DFT results

Compound  Space group  System  Functional  Remark  Result  observed
ZrGeO4  I41/amd  -  MACE-MPA-0 (machine-learned potential)  -  bulk modulus 188 GPa  ZrGeO4 (I41/a): bulk modulus 238 GPa
monoclinic Sr2Mo2CP2  C2/m, no. 12  under biaxial strain of +1% in the (100) plane  DFT-LDA  -  density of states within about 0.2 eV of the Fermi level 0.700 states/eV per atom  -
monoclinic La2YIn3S6  C2/m, no. 12  under biaxial strain of +0.75% in the (010) plane  hybrid DFT (HSE06)  doubtful  mean electron mass 0.83 electron masses  -
ZrMoSe2Te2  P-3m1  -  PET-OMAD-S (machine-learned potential)  doubtful: it includes the strain energy of another functional's geometry  energy of formation -0.56 eV per atom  -